Relaxed structures from a DFT study of Cl on C's site at the Si core of the Frank partial of vacancy type in SiC (P63mc)

They can include metastable forms and reference structures, such as a clean host or a free molecule. Learned potentials proposed many of the starting structures, and made any amorphous part.

The defect in the dipole's cell (C359ClSi360, charge +3), relaxed in r2SCAN:
720
Lattice="15.9459 -19.0004 0.0069 16.0182 19.0004 0.1043 0 0 12.3107" pbc="T T T"
C 15.931 -9.073 0.031
Si 19.459 -8.442 0.049
C 21.243 -9.004 0.053
C 19.472 -6.551 0.073
C 14.19 -6.487 0.05
Si 15.972 -5.931 0.069
Si 21.216 -5.878 0.076
C 16.024 -4.06 0.106
C 21.25 -4.006 0.096
C 10.708 -3.705 0.068
Si 17.781 -3.44 0.111
Si 12.546 -3.335 0.104
C 8.993 2.864 0.12
Si 21.25 3.994 0.146
C 10.69 5.603 0.117
Si 7.116 5.735 0.067
C 16.014 5.93 0.124
C 21.279 5.852 0.106
Si 12.458 6.366 0.12
Si 17.774 6.571 0.116
C 7.121 7.645 0.065
C 12.463 8.259 0.097
C 17.77 8.465 0.091
Si 10.656 8.66 0.088
Si 15.997 9.074 0.091
C 10.65 10.603 0.066
C 17.87 -1.567 0.151
C 12.693 -1.51 0.188
Si 10.982 -0.87 0.236
Si 16.127 -0.935 0.162
Si 21.332 -0.913 0.151
C 16.128 0.93 0.195
Si 14.391 1.549 0.209
Si 19.534 1.554 0.221
C 14.298 3.41 0.164
C 19.497 3.421 0.156
Si 10.737 3.739 0.155
Si 16.035 4.055 0.154
C 11.047 0.92 0.295
C 21.277 0.912 0.299
Si 9.227 1.023 0.4
Si 6.367 0.232 1.223
C 4.502 -0.354 1.344
C 25.28 0.467 1.339
C 7.999 -3.314 1.406
C 2.636 -2.897 1.444
Si 4.471 -2.301 1.418
Si 0.826 0.342 1.426
C 16.796 -16.742 1.468
C 18.622 -14.197 1.52
C 13.237 -14.03 1.5
Si 15.037 -13.479 1.513
Si 20.409 -13.521 1.549
C 15.041 -11.567 1.542
C 9.731 -11.095 1.517
Si 13.284 -10.817 1.536
C 7.943 -8.383 1.5
Si 11.51 -8.143 1.538
C 6.164 -5.671 1.476
Si 7.971 -5.22 1.462
C 30.922 -0.285 1.538
Si 27.209 0.571 1.496
C 6.355 2.285 1.48
Si 2.68 2.885 1.469
C 20.398 -11.591 1.575
Si 18.603 -10.999 1.563
C 18.592 -9.099 1.582
C 13.262 -8.928 1.555
C 23.905 -8.775 1.614
Si 16.821 -8.458 1.578
Si 22.094 -8.326 1.601
C 16.836 -6.569 1.604
C 22.097 -6.451 1.617
C 11.516 -6.263 1.556
Si 18.595 -5.942 1.615
Si 13.334 -5.83 1.592
Si 23.827 -5.749 1.629
C 18.637 -4.068 1.642
C 13.395 -3.982 1.639
C 23.814 -3.922 1.611
Si 20.376 -3.41 1.642
Si 9.818 -3.009 1.61
C 29.128 -2.889 1.565
Si 24.159 -1.015 1.551
C 27.376 2.531 1.562
Si 29.201 3.048 1.579
Si 8.043 3.302 1.633
Si 23.878 3.812 1.577
C 8.031 5.216 1.619
C 23.934 5.651 1.588
Si 25.755 6.013 1.601
Si 9.777 6.085 1.647
Si 20.417 6.512 1.643
C 9.793 7.981 1.629
Si 7.969 8.344 1.613
C 15.127 8.421 1.634
C 20.419 8.393 1.621
Si 23.994 8.73 1.608
Si 13.338 8.921 1.635
Si 18.658 9.079 1.625
C 13.329 10.833 1.611
C 18.641 10.98 1.606
Si 22.203 11.42 1.601
Si 16.864 11.634 1.604
C 11.487 13.195 1.6
C 16.841 13.561 1.582
Si 13.229 14.09 1.566
Si 18.648 14.178 1.576
Si 15.041 16.782 1.569
Si 15.175 -3.418 1.65
C 15.277 -1.554 1.699
C 20.486 -1.55 1.685
Si 13.549 -0.915 1.725
Si 18.719 -0.937 1.695
Si 16.958 1.563 1.733
C 11.683 3.321 1.706
C 16.9 3.439 1.696
C 22.098 3.356 1.689
Si 13.414 3.986 1.697
Si 18.643 4.058 1.691
C 13.374 5.842 1.663
C 18.644 5.933 1.658
Si 15.131 6.53 1.659
Si 11.534 11.233 1.653
C 9.952 -1.178 1.804
C 13.572 0.927 1.758
C 18.699 0.926 1.751
Si 11.832 1.505 1.809
Si 25.298 -2.91 1.894
Si 22.16 1.515 1.876
C 8.768 -0.068 2.048
C 7.286 -0.558 2.614
Si 24.495 1.29 2.838
Si 7.186 -2.508 2.901
Si 3.584 0.31 2.917
C 14.048 -16.684 3.003
Si 15.887 -16.088 3.014
C 15.916 -14.169 3.046
Si 12.384 -13.288 3.045
Si 8.845 -7.844 3.039
C 8.83 -5.946 3.018
Si 5.317 -4.944 3.007
C 5.349 -3.001 2.967
C 1.732 -0.319 2.955
C 28.068 -0.258 3.041
C 3.594 2.24 2.999
Si 5.413 2.906 3.027
Si 17.717 -13.554 3.062
C 17.715 -11.637 3.094
C 12.383 -11.381 3.07
Si 15.94 -10.968 3.088
Si 21.256 -10.897 3.125
Si 10.636 -10.562 3.06
C 15.931 -9.074 3.109
C 21.242 -9.005 3.134
C 10.597 -8.674 3.07
Si 14.172 -8.364 3.101
Si 19.459 -8.443 3.129
Si 24.786 -8.069 3.15
C 14.19 -6.488 3.128
C 24.788 -6.188 3.144
Si 15.972 -5.931 3.147
Si 10.659 -5.568 3.095
C 10.708 -3.705 3.145
Si 28.175 -2.286 3.113
C 23.134 -1.431 3.124
Si 29.986 0.377 3.078
C 24.701 3.098 3.093
Si 26.549 3.34 3.114
C 5.385 4.869 3.081
C 26.603 5.251 3.135
Si 7.116 5.734 3.147
Si 23.075 6.337 3.139
C 7.121 7.643 3.148
C 23.077 8.208 3.145
C 21.303 10.85 3.143
C 15.974 10.986 3.147
Si 14.182 11.55 3.148
Si 19.541 11.589 3.141
C 14.136 13.507 3.114
C 19.528 13.51 3.119
Si 15.937 14.191 3.117
C 15.917 16.123 3.104
Si 17.752 16.759 3.087
C 19.467 -6.554 3.152
Si 21.21 -5.882 3.161
Si 26.5 -5.304 3.151
C 16.025 -4.06 3.183
C 21.225 -4.013 3.177
Si 17.782 -3.439 3.189
C 26.504 -3.357 3.155
Si 12.546 -3.335 3.182
Si 22.934 -3.329 3.169
C 17.871 -1.567 3.229
Si 16.127 -0.935 3.24
Si 21.331 -0.911 3.236
C 8.993 2.864 3.198
C 14.298 3.411 3.241
C 19.496 3.422 3.234
Si 10.737 3.739 3.233
Si 21.249 3.994 3.225
Si 16.035 4.055 3.232
C 10.69 5.604 3.194
C 16.014 5.93 3.202
C 21.278 5.852 3.183
Si 12.461 6.365 3.199
Si 17.773 6.572 3.193
C 12.468 8.249 3.176
C 17.769 8.466 3.168
Si 10.658 8.654 3.173
Si 21.322 8.961 3.155
Si 15.996 9.076 3.17
C 10.655 10.545 3.157
C 12.692 -1.51 3.265
Si 10.982 -0.87 3.313
C 16.129 0.93 3.272
Si 14.391 1.55 3.286
Si 19.537 1.554 3.3
C 11.047 0.919 3.373
C 21.28 0.914 3.38
Si 9.227 1.023 3.478
Si 6.366 0.231 4.301
C 4.5 -0.355 4.422
C 25.262 0.455 4.422
C 16.789 -16.75 4.546
Si 7.971 -5.22 4.539
C 8 -3.315 4.484
C 2.633 -2.898 4.522
Si 4.468 -2.302 4.496
Si 0.806 0.332 4.502
Si 2.674 2.88 4.546
C 18.619 -14.201 4.597
C 13.234 -14.036 4.577
Si 15.034 -13.484 4.59
Si 20.407 -13.523 4.626
C 15.04 -11.569 4.62
C 9.73 -11.095 4.595
Si 18.602 -11 4.641
Si 13.284 -10.818 4.614
C 13.262 -8.929 4.632
C 7.943 -8.383 4.578
Si 11.51 -8.143 4.616
C 11.516 -6.263 4.634
C 6.164 -5.671 4.553
C 29.108 -2.924 4.639
Si 24.216 -1.095 4.627
C 30.9 -0.3 4.614
Si 27.19 0.547 4.562
C 6.355 2.284 4.557
C 27.369 2.523 4.639
Si 14.984 16.766 4.635
C 20.397 -11.593 4.653
C 18.591 -9.1 4.661
C 23.917 -8.758 4.682
Si 16.82 -8.459 4.656
Si 22.105 -8.319 4.676
C 16.835 -6.57 4.683
C 22.107 -6.446 4.69
Si 18.594 -5.942 4.694
Si 13.333 -5.83 4.669
Si 23.847 -5.729 4.688
C 18.633 -4.069 4.723
C 13.394 -3.982 4.716
C 23.834 -3.903 4.681
Si 15.175 -3.418 4.728
Si 20.371 -3.409 4.728
Si 9.818 -3.009 4.687
Si 25.48 -2.981 4.709
Si 29.193 3.036 4.653
Si 8.043 3.301 4.711
Si 23.877 3.809 4.656
C 8.031 5.213 4.697
C 23.934 5.65 4.665
C 13.375 5.84 4.742
C 18.643 5.933 4.735
Si 25.755 6.012 4.679
Si 9.776 6.084 4.727
Si 15.129 6.533 4.736
Si 20.416 6.512 4.72
C 9.792 7.973 4.709
Si 7.975 8.357 4.687
C 15.124 8.423 4.712
C 20.418 8.393 4.698
Si 23.994 8.73 4.685
Si 13.333 8.932 4.711
Si 18.658 9.079 4.703
C 13.319 10.841 4.686
C 18.641 10.979 4.683
Si 11.513 11.283 4.691
Si 22.203 11.42 4.679
Si 16.863 11.634 4.682
C 11.491 13.206 4.667
C 16.837 13.56 4.659
Si 13.215 14.092 4.658
Si 18.644 14.177 4.653
C 15.277 -1.554 4.776
C 20.482 -1.55 4.765
Si 13.549 -0.915 4.802
Si 18.719 -0.936 4.774
C 13.572 0.927 4.835
C 18.699 0.927 4.829
Si 16.958 1.563 4.81
C 11.683 3.321 4.783
C 16.899 3.439 4.774
C 22.095 3.359 4.767
Si 13.414 3.986 4.775
Si 18.643 4.058 4.769
C 9.952 -1.178 4.881
Si 11.831 1.505 4.886
Si 22.164 1.518 4.959
C 8.768 -0.068 5.125
C 7.286 -0.558 5.691
Si 24.477 1.284 5.906
C 5.349 -3.001 6.044
Si 7.186 -2.509 5.979
C 1.725 -0.322 6.03
Si 3.579 0.308 5.993
C 14.045 -16.689 6.081
Si 15.882 -16.092 6.09
C 15.915 -14.172 6.124
Si 17.715 -13.556 6.14
Si 12.383 -13.291 6.121
C 12.382 -11.382 6.148
Si 10.636 -10.563 6.137
C 10.597 -8.675 6.148
Si 8.845 -7.844 6.117
C 8.831 -5.946 6.096
Si 5.316 -4.944 6.084
C 28.062 -0.267 6.117
Si 29.972 0.368 6.149
C 3.592 2.238 6.076
Si 5.411 2.905 6.104
C 17.714 -11.639 6.171
Si 15.939 -10.969 6.165
Si 21.257 -10.895 6.2
C 15.93 -9.075 6.187
C 21.245 -9.003 6.208
Si 14.172 -8.365 6.179
Si 19.462 -8.442 6.205
Si 24.791 -8.056 6.22
C 19.471 -6.552 6.228
C 14.189 -6.488 6.206
C 24.794 -6.179 6.219
Si 15.971 -5.931 6.224
Si 21.218 -5.876 6.231
Si 10.659 -5.568 6.173
Si 26.514 -5.286 6.214
C 10.708 -3.705 6.223
Si 22.969 -3.323 6.217
C 26.5 -3.348 6.208
Si 28.164 -2.316 6.177
C 23.149 -1.429 6.191
C 24.701 3.095 6.171
Si 26.546 3.335 6.188
C 5.384 4.869 6.158
C 26.603 5.25 6.212
Si 7.117 5.736 6.222
Si 23.075 6.337 6.216
C 7.122 7.647 6.221
C 23.077 8.208 6.223
C 17.769 8.466 6.246
Si 10.658 8.666 6.243
Si 21.322 8.961 6.233
Si 15.995 9.077 6.246
C 10.658 10.555 6.221
C 21.303 10.85 6.22
C 15.974 10.985 6.224
Si 14.179 11.551 6.22
Si 19.541 11.589 6.218
C 14.141 13.5 6.2
C 19.526 13.51 6.196
Si 15.931 14.192 6.195
C 15.904 16.122 6.172
Si 17.739 16.757 6.161
C 16.022 -4.061 6.261
C 21.241 -4.007 6.252
Si 17.778 -3.439 6.267
Si 12.546 -3.335 6.26
C 17.868 -1.567 6.306
C 12.693 -1.51 6.343
Si 16.126 -0.935 6.317
Si 21.345 -0.914 6.307
C 16.128 0.93 6.349
C 8.994 2.863 6.275
C 14.298 3.41 6.319
C 19.496 3.422 6.312
Si 10.738 3.739 6.31
Si 21.248 3.995 6.301
Si 16.034 4.056 6.309
C 10.691 5.601 6.272
C 16.013 5.931 6.279
C 21.278 5.853 6.261
Si 12.46 6.367 6.275
Si 17.773 6.572 6.271
C 12.467 8.251 6.253
Si 10.982 -0.87 6.391
Si 14.391 1.55 6.364
Si 19.536 1.554 6.378
C 11.047 0.919 6.451
C 21.278 0.913 6.459
Si 9.227 1.022 6.555
Si 6.366 0.231 7.377
C 4.5 -0.355 7.498
C 25.259 0.459 7.5
C 16.789 -16.75 7.622
C 6.164 -5.671 7.63
Si 7.971 -5.22 7.617
C 7.999 -3.315 7.561
C 2.633 -2.898 7.596
Si 4.468 -2.302 7.571
Si 0.806 0.332 7.576
Si 27.188 0.548 7.625
C 6.355 2.284 7.634
Si 2.674 2.88 7.623
C 18.619 -14.201 7.674
C 13.234 -14.036 7.654
Si 15.034 -13.484 7.667
Si 20.407 -13.523 7.703
C 15.04 -11.569 7.698
C 20.397 -11.593 7.729
C 9.73 -11.095 7.673
Si 18.602 -11 7.716
Si 13.284 -10.818 7.691
C 18.591 -9.1 7.736
C 13.262 -8.929 7.71
Si 16.82 -8.459 7.732
C 7.943 -8.383 7.656
Si 22.106 -8.319 7.75
Si 11.51 -8.143 7.693
C 11.516 -6.263 7.712
Si 13.333 -5.83 7.747
Si 25.481 -2.98 7.714
C 29.108 -2.924 7.723
Si 24.218 -1.093 7.691
C 30.9 -0.3 7.69
C 27.369 2.523 7.715
Si 29.193 3.036 7.727
Si 23.877 3.81 7.73
C 23.934 5.65 7.742
Si 11.513 11.283 7.747
C 11.491 13.206 7.747
C 16.837 13.56 7.738
Si 13.215 14.092 7.736
Si 18.644 14.177 7.73
Si 14.984 16.767 7.703
C 23.917 -8.758 7.755
C 16.835 -6.57 7.759
C 22.108 -6.446 7.766
Si 18.594 -5.942 7.768
Si 23.847 -5.727 7.751
C 18.634 -4.069 7.798
C 13.394 -3.982 7.794
C 23.834 -3.901 7.755
Si 15.175 -3.418 7.806
Si 20.371 -3.409 7.793
Si 9.818 -3.009 7.765
C 20.481 -1.55 7.836
Si 18.718 -0.936 7.848
Si 8.043 3.301 7.787
C 22.095 3.359 7.845
Si 18.642 4.058 7.846
C 8.031 5.213 7.773
C 13.375 5.84 7.818
C 18.643 5.933 7.813
Si 25.755 6.012 7.755
Si 9.776 6.084 7.801
Si 15.129 6.533 7.814
Si 20.416 6.512 7.798
C 9.792 7.973 7.782
Si 7.975 8.357 7.759
C 15.124 8.423 7.79
C 20.418 8.394 7.776
Si 23.994 8.73 7.763
Si 13.333 8.932 7.785
Si 18.658 9.079 7.78
C 13.319 10.841 7.763
C 18.641 10.98 7.761
Si 22.203 11.42 7.756
Si 16.863 11.634 7.757
C 15.277 -1.554 7.854
Si 13.549 -0.915 7.88
C 13.572 0.927 7.913
C 18.696 0.927 7.906
Si 16.956 1.563 7.887
C 11.683 3.321 7.862
C 16.899 3.439 7.851
Si 13.414 3.986 7.852
C 9.952 -1.178 7.959
Si 11.831 1.505 7.964
Si 22.16 1.519 8.035
C 8.768 -0.068 8.203
C 7.286 -0.557 8.769
Si 24.479 1.292 8.977
C 5.349 -3.001 9.121
Si 7.186 -2.508 9.056
C 1.732 -0.319 9.104
Si 3.584 0.31 9.069
C 14.048 -16.684 9.158
Si 15.887 -16.088 9.166
C 15.916 -14.169 9.201
Si 17.717 -13.554 9.217
Si 12.385 -13.288 9.197
C 17.715 -11.637 9.249
C 12.383 -11.38 9.225
Si 15.94 -10.968 9.242
Si 10.636 -10.562 9.215
C 10.597 -8.674 9.226
Si 8.845 -7.844 9.195
C 8.83 -5.946 9.173
Si 5.317 -4.944 9.161
Si 28.174 -2.285 9.239
C 28.067 -0.259 9.192
Si 29.985 0.377 9.22
C 3.594 2.24 9.153
Si 5.413 2.906 9.181
C 24.703 3.099 9.248
C 5.385 4.869 9.235
C 15.917 16.124 9.24
Si 17.752 16.759 9.234
Si 21.256 -10.896 9.275
C 15.931 -9.074 9.264
C 21.242 -9.005 9.282
Si 14.172 -8.364 9.256
Si 19.459 -8.443 9.28
Si 24.785 -8.069 9.289
C 19.467 -6.553 9.304
C 14.19 -6.488 9.283
C 24.789 -6.188 9.293
Si 15.972 -5.931 9.302
Si 21.211 -5.881 9.302
Si 10.659 -5.568 9.25
Si 26.5 -5.304 9.277
C 16.025 -4.06 9.339
C 21.228 -4.011 9.327
C 10.708 -3.705 9.301
Si 17.782 -3.439 9.344
C 26.505 -3.357 9.26
Si 12.546 -3.335 9.337
Si 22.936 -3.324 9.267
C 23.133 -1.422 9.26
Si 26.547 3.34 9.261
C 26.604 5.252 9.289
Si 7.116 5.734 9.298
C 21.278 5.853 9.339
Si 23.075 6.337 9.293
Si 17.773 6.572 9.348
C 7.121 7.643 9.294
C 12.468 8.249 9.329
C 23.077 8.208 9.3
C 17.769 8.466 9.324
Si 10.658 8.655 9.313
Si 21.322 8.961 9.31
Si 15.996 9.076 9.322
C 10.655 10.545 9.285
C 21.303 10.85 9.298
C 15.974 10.986 9.301
Si 14.183 11.55 9.292
Si 19.541 11.589 9.295
C 14.135 13.507 9.286
C 19.528 13.51 9.273
Si 15.937 14.192 9.273
C 17.87 -1.567 9.384
C 12.693 -1.51 9.421
Si 16.127 -0.935 9.395
Si 21.327 -0.91 9.378
C 16.128 0.93 9.427
Si 14.39 1.55 9.442
C 8.993 2.864 9.353
C 14.297 3.411 9.397
C 19.495 3.423 9.389
Si 10.737 3.74 9.388
Si 21.248 3.995 9.378
Si 16.035 4.055 9.387
C 10.69 5.604 9.35
C 16.013 5.93 9.356
Si 12.461 6.365 9.352
Si 10.982 -0.87 9.469
C 11.047 0.919 9.528
C 21.271 0.914 9.533
Si 19.531 1.555 9.454
Si 9.227 1.023 9.633
Si 25.304 -2.916 10.535
Si 6.367 0.232 10.455
C 7.999 -3.314 10.639
Si 4.471 -2.301 10.649
C 4.502 -0.354 10.576
C 25.276 0.471 10.585
C 16.796 -16.742 10.7
C 13.237 -14.03 10.731
Si 15.037 -13.479 10.744
C 7.943 -8.382 10.733
C 6.164 -5.671 10.708
Si 7.971 -5.22 10.694
C 2.636 -2.897 10.674
Si 0.826 0.343 10.652
Si 27.206 0.572 10.691
C 6.355 2.285 10.712
Si 2.68 2.885 10.7
C 18.622 -14.197 10.752
Si 20.409 -13.521 10.78
C 15.041 -11.567 10.775
C 20.398 -11.591 10.807
C 9.731 -11.094 10.75
Si 18.603 -10.999 10.794
Si 13.285 -10.817 10.768
C 18.592 -9.099 10.814
C 13.262 -8.928 10.787
C 23.905 -8.775 10.822
Si 16.821 -8.458 10.81
Si 22.094 -8.326 10.825
Si 11.51 -8.143 10.771
C 16.836 -6.569 10.837
C 22.098 -6.451 10.84
C 11.516 -6.263 10.789
Si 18.595 -5.942 10.847
Si 13.334 -5.83 10.825
Si 23.828 -5.749 10.811
C 23.817 -3.921 10.827
Si 9.818 -3.009 10.843
C 29.13 -2.891 10.795
Si 24.157 -1.012 10.772
C 30.922 -0.284 10.766
C 27.375 2.531 10.792
Si 29.2 3.048 10.801
Si 23.878 3.813 10.806
C 23.934 5.652 10.82
Si 25.755 6.013 10.832
Si 7.969 8.344 10.833
Si 23.994 8.73 10.841
C 13.329 10.833 10.838
C 18.641 10.98 10.839
Si 11.534 11.232 10.784
Si 22.203 11.42 10.834
Si 16.864 11.634 10.835
C 11.485 13.196 10.817
C 16.841 13.561 10.815
Si 13.229 14.09 10.829
Si 18.648 14.178 10.807
Si 15.043 16.783 10.769
C 18.638 -4.068 10.878
C 13.395 -3.982 10.872
Si 15.175 -3.418 10.883
Si 20.376 -3.41 10.878
C 15.277 -1.554 10.932
C 20.485 -1.55 10.917
Si 18.718 -0.937 10.927
Si 8.043 3.302 10.865
C 11.683 3.322 10.939
C 16.899 3.439 10.929
C 22.097 3.357 10.921
Si 13.414 3.987 10.931
Si 18.642 4.058 10.924
C 8.031 5.216 10.851
C 13.374 5.843 10.898
C 18.643 5.933 10.891
Si 9.777 6.085 10.881
Si 15.131 6.53 10.892
Si 20.416 6.512 10.876
C 9.793 7.981 10.862
C 15.127 8.421 10.868
C 20.419 8.393 10.854
Si 13.338 8.921 10.861
Si 18.658 9.079 10.858
C 9.952 -1.178 11.037
Si 13.549 -0.915 10.958
C 13.572 0.927 10.991
C 18.697 0.926 10.984
Si 11.831 1.505 11.042
Si 16.956 1.563 10.966
Si 22.156 1.518 11.107
C 8.768 -0.068 11.28
C 7.286 -0.557 11.847
Si 7.186 -2.508 12.134
Si 3.587 0.312 12.148
Si 24.492 1.303 12.065
C 14.065 -16.657 12.236
Si 15.902 -16.073 12.245
Si 5.317 -4.944 12.24
C 5.35 -3 12.2
C 1.735 -0.316 12.185
C 3.596 2.241 12.231
C 15.922 -14.161 12.279
Si 17.721 -13.549 12.295
Si 12.386 -13.287 12.276
C 17.717 -11.634 12.327
C 12.383 -11.38 12.303
Si 15.94 -10.967 12.32
Si 10.636 -10.562 12.293
C 10.598 -8.674 12.303
Si 14.172 -8.364 12.334
Si 8.845 -7.844 12.272
C 8.831 -5.946 12.251
Si 10.659 -5.568 12.328
Si 28.55 -2.033 12.327
C 23.151 -1.425 12.348
C 28.127 -0.189 12.273
Si 30.051 0.434 12.305
Si 5.414 2.907 12.259
C 24.703 3.106 12.326
Si 26.55 3.342 12.343
C 5.385 4.87 12.313
C 15.92 16.128 12.328
Si 17.758 16.761 12.316
Si 21.256 -10.897 12.355
Si 24.732 -8.126 12.375
C 24.709 -6.25 12.374
Si 26.49 -5.877 12.372
Si 22.971 -3.315 12.374
Cl 26.521 -3.253 12.365
C 26.605 5.253 12.367
Si 23.075 6.337 12.371
C 23.077 8.208 12.378
Si 21.322 8.961 12.388
C 21.303 10.85 12.376
C 15.974 10.984 12.38
Si 14.183 11.542 12.376
Si 19.542 11.589 12.374
C 14.148 13.499 12.355
C 19.529 13.511 12.351
Si 15.947 14.193 12.35
